Simulation summary

Within GGA-PBEsol, Na2SrPbCl6 in #146 (on the lattice of Na2SrPbBr6) is found to have a computed energy band gap of 4.34 eV. Within HSE, HfZrSn2Se8 in I-4m2 is found to have an average volume per atom of 27.4 Å3/atom. Zr2P2TeSe in #44 was studied in HSE, where its average volume per atom equals 20.1 Å3/atom. Within PET-MAD-S 1.6 (machine-learned potential), SrCaNCl in P63mc is found to have a lowest Γ-point phonon frequency excluding acoustic modes (imaginary reported as negative) of 52.21 cm-1. Within rev-vdW-DF2, In2Ga2AlSb5 in #119 is found to have a computed energy band gap of 0.00 eV. NbTe2H in #160 was studied in r²SCAN+D3(BJ), where its mass per unit volume equals 7.122 g/cm3, its average nearest-neighbour interatomic distance equals 2.449 Å, its lattice constant a equals 3.583 Å, its c-axis lattice parameter equals 21.96 Å and its mean bond length between the Te site and its 6 nearest neighbours equals 2.832 Å. MnFe2 in Cmcm (+2.4% biaxial strain in the (100) plane) was studied in MEAM (force field) (remark: without LO-TO splitting), where its top zone-centre optical mode equals 226 cm-1. ZrVSn in #129 was studied in GGA-PBEsol, where its average DOS within approximately ±0.2 eV of the Fermi level equals 0.526 states/eV per atom, its c11 equals 149.5 GPa, its c12 equals 151.6 GPa, its c13 equals 100.7 GPa, its c33 equals 225.9 GPa and its c44 equals 68.55 GPa. Within MACE-MPA-0 (machine-learned potential), TaCr2Mn in #216 is found to have an average volume per atom of 13.3 Å3/atom. Within GGA-PBEsol, half-Heusler LaPtBi is found to have a maximum zone-centre phonon frequency ω_max of the modelled cell of 150.3 cm-1. RuPt2Al4 in R-3m (+1% uniaxial strain along [0001]) was studied in v2-sregTM, where its average DOS within approximately ±0.2 eV of the Fermi level equals 0.261 states/eV per atom. Within WC, In3Sn in #221 is found to have a ⟨vF⟩ of 9.847 10⁵ m/s. Within GGA-PBEsol, Au10CoNi in I4/mmm (remark: not the ground state) is found to have an average DOS within approximately ±0.4 eV of the Fermi level of 0.656 states/eV per atom, a spin polarisation near the Fermi level of -49.11 %, an isotropic shear modulus μ (Hill approximation) of 31.72 GPa, a VRH Young's modulus of 89.81 GPa, a c11 of 215.4 GPa and a c12 of 154.2 GPa. LuTeCl in P4/nmm (on the lattice of CeTeCl) was studied in SevenNet-l3i5 (machine-learned potential) (remark: without LO-TO splitting), where its top zone-centre optical mode equals 208 cm-1. Within r²SCAN, In3P2Sb in #44 is found to have a lowest Γ-point phonon frequency excluding acoustic modes (imaginary reported as negative) of 50.85 cm-1, an orientation-averaged phonon thermal conductivity at room temperature of 16.87 W/mK and an average lattice thermal conductivity of the isotopically pure crystal at room temperature of 16.97 W/mK. Within GGA-PBEsol, MnFe2Al3 in #65 is found to have an average volume per atom of 12.4 Å3/atom.